Computed values

Cu₆TaVTe₈ (space group P4̄m2, No. 115) by HSE → calculated band-gap energy (incl. SOC) 1.27 eV
Ca3InSb2N (space group Immm) by HSE → calculated band-gap energy (incl. SOC) 0.00 eV
Tl6MnTaS8 (space group P-43m) by r2SCAN+rVV10 → calculated band-gap energy (incl. SOC) 0.06 eV
La₂ThRe₂N₆ (space group I4/mmm, No. 139) by HSE → calculated band-gap energy (incl. SOC) 0.00 eV
BiSb9 (space group Cm) by HSE → calculated band-gap energy (incl. SOC) 0.00 eV
silver gallium telluride (space group R3m, No. 160) by HSE → calculated band-gap energy (incl. SOC) 0.00 eV [experiment: AgGaTe2 (chalcopyrite, I-42d): band gap = 1.32 eV (direct)]
K3Os2P3 (space group P21/m) by r²SCAN → calculated band-gap energy (incl. SOC) 0.00 eV
K₂Tl₂Te₂S (space group C2/m, No. 12) by HSE → calculated band-gap energy (incl. SOC) 0.00 eV
Y₂MgIr₄Ga₃ (space group P4̄m2, No. 115) by r²SCAN → calculated band-gap energy (incl. SOC) 0.00 eV
Sc4PtSnO (space group Cmcm) by r²SCAN → calculated band-gap energy (incl. SOC) 0.00 eV
La₂BiSbTe₂ (space group P4̄m2, No. 115) by HSE → calculated band-gap energy (incl. SOC) 0.00 eV
BaSrPt₈B₂ (space group P6/mmm, No. 191) by r²SCAN → calculated band-gap energy (incl. SOC) 0.00 eV
Y₂SnTe (space group P4/mmm, No. 123) by HSE → calculated band-gap energy (incl. SOC) 0.00 eV
Ta₃BC₂ (space group I4/mmm, No. 139) by r²SCAN → calculated band-gap energy (incl. SOC) 0.00 eV
Ca₃Rh₂Bi₄ (space group C2/m, No. 12) by HSE → calculated band-gap energy (incl. SOC) 0.00 eV
Sr₂Pt₄AuSn₃ (space group P4̄m2, No. 115) by r²SCAN → calculated band-gap energy (incl. SOC) 0.00 eV
CsAgAmTe₃ (space group Cmcm, No. 63) by r2SCAN+rVV10 → calculated band-gap energy (incl. SOC) 0.00 eV
Zr₂IrPt₅ (space group Pbam, No. 55) by r²SCAN → calculated band-gap energy (incl. SOC) 0.00 eV
MnAuZn₂ (space group F4̄3m, No. 216) by r²SCAN → calculated band-gap energy (incl. SOC) 0.00 eV
Ba₂Pt₃ZnGa₄ (space group P4̄m2, No. 115) by r²SCAN → calculated band-gap energy (incl. SOC) 0.00 eV
Mg₂Ag₂Au₃ (space group C2/m, No. 12) by r²SCAN → calculated band-gap energy (incl. SOC) 0.00 eV
BaRh₂BiSb (space group P2₁/m, No. 11) by r²SCAN → calculated band-gap energy (incl. SOC) 0.00 eV
Zr₂TaFe₅B₂ (space group P4/mbm, No. 127) by r²SCAN → calculated band-gap energy (incl. SOC) 0.00 eV
Y₂PtGe₃ (space group Fmmm, No. 69) by r²SCAN → calculated band-gap energy (incl. SOC) 0.00 eV